Simulation summary

crystal, space group, functional, remark, mean distance from Hf to its 4 nearest neighbours [Å]
ordered Hf0.5Zr0.5O2, Pban, PBE, doubtful, 2.073
Hf2SnSiO8, Imm2, PBE, -, 2.078
Hf2N2O, Cm, PBEsol, -, 2.119
HfSiO4, C2, PBE, -, 1.945